## Cd3SnSe4 (space group I-42m)
DFT-LDA results
volume: 29.6 Å³/atom